formula & case & functional & remark & result \\
\hline
adlayer of tmm on Ru(10-11) & 0.93 nm² cell, tmm: trimethylenemethane & r2SCAN+rVV10//rev-vdW-DF2 & a forced packing, past saturation & mean energy of formation per adsorbate from CH$_4$(g) and H$_2$(g) at 5.4 per nm² 4.18 eV \\
the gas-phase dissociative electron attachment e⁻ + RuMeCl3 → RuMeCl2 + Cl⁻ & - & B2GP-PLYP-D3(BJ)//ωB97X-D3(BJ) & not checked against measurements; a ground state's spin is unsure & thermochemical reaction threshold ΔE(0 K) -0.79 eV \\
freestanding HfO$_2$ membrane with (111) faces and 5 cation layers, derived from the polar oIII polymorph (Pca2_1) & polar axis c, with 3 NH3 taken up on each face per 45 Å² cell & PBEsol on r2SCAN+rVV10 geometries & not checked against measurements & polymorph energy of the bulk from which the slab was cut, measured from the monoclinic (P21/c) bulk 60.0 meV per cation \\
Mo$_2$Cl$_{10}$(s) & molecular crystal, space group P-1, 1 formula unit per primitive cell & rev-vdW-DF2 & the crystal has an imaginary mode; the crystal's electronic state is unsure & average length of the Mo–Cl bonds 2.353 Å; shortest intermolecular Cl···Cl distance 3.42 Å; closest approach of molybdenum and chlorine atoms in different molecules 4.23 Å \\
bare Rh(111) & surface Rh atom (bonded to 9 Rh, and to C and Al of the adsorbate; 0.2 Å above the adsorbate-free surface's top heavy atom) beside intact adsorbed AlMe2(OiPr), coverage 1.01 per nm² & r2SCAN+rVV10 & partly dissociated, with a bond stretched by over 18%; at best metastable, as a reacted form is lower & minimum Rh–Rh bond length 2.66 Å; longest Rh–Rh bond length 2.82 Å; rhodium–carbon bond distance to the adsorbate 2.14 Å; rhodium–aluminum bond distance to the adsorbate 2.50 Å \\
isolated neutral V–Mn atom pair & lowest electronic state found, spin-unrestricted & scalar-relativistic MP2 & unlike r2SCAN's & excess of α over β electrons at an interatomic distance of 0.5 Å 0.00 \\
gas-phase reaction W(OEt)6 + NH3 → W(NH2)(OEt)5 + EtOH & - & transition-state theory on PBE0-D3(BJ) & not checked against measurements; the barrier from the reactants' complex may be much higher & log10 of the pseudo-first-order rate constant in s⁻¹ at 100 Pa of co-reactant and 200 °C -10.2; log10 of the pseudo-first-order rate constant in s⁻¹ at 100 Pa of co-reactant and 300 °C -8.1; log10 of the pseudo-first-order rate constant in s⁻¹ at 100 Pa of co-reactant and 400 °C -6.6 \\
*BHCl → *BH + *Cl over Mo(110) & - & optB88-vdW//rev-vdW-DF2 & not checked against measurements & energy of reaction with all species adsorbed separately -0.81 eV \\